DFT results

compound, symmetry, method, electronic contribution to the dielectric constant from r2SCAN
LiIn5Se8, P-42m, r2SCAN, 6.38
CsLiZnS2, I-4m2, r2SCAN, 4.29
Cs2Ca(TeO3)2, R-3m, r2SCAN, 3.14
Li3BaCuSe3, Pmm2, r2SCAN, 5.83
BaAgSF, P4/nmm, r2SCAN, 4.70
La2SnS5, Pbam, r2SCAN, 10.00
K2SnAs2S6, P-3, r2SCAN, 5.64
K2PtC2, P-3m1, r2SCAN, 6.89
SnAs2O7, C2, r2SCAN, 3.18
SrInGaO4, Pnma, r2SCAN, 3.40
Mg3GeSe4, I4/mmm, r2SCAN, 13.41
Pa2ZrO5S2, P3m1, r2SCAN, 6.28
CaGeF6, P-31c, r2SCAN, 2.00
SrAgAs, P63/mmc, r2SCAN, 14.61
KSiB3, R-3m, r2SCAN, 7.41
antifluorite Li2Te, Fm-3m, r2SCAN, 4.56
CdI2-type magnesium chloride, -, r2SCAN, 2.79
TlPbBrCl2, Cmcm, r2SCAN, 4.55
KBH4, Pm-3n, r2SCAN, 1.79
Rb2Sn2O3, R-3m, r2SCAN, 4.55
BaReO3N, P41, r2SCAN, 3.47
TlCaCl3 (thallium calcium chloride), Cmcm, r2SCAN, 3.37
Zn2SiS4, I-42m, r2SCAN, 5.12
Cs2SbBrCl4, I4mm, r2SCAN, 2.97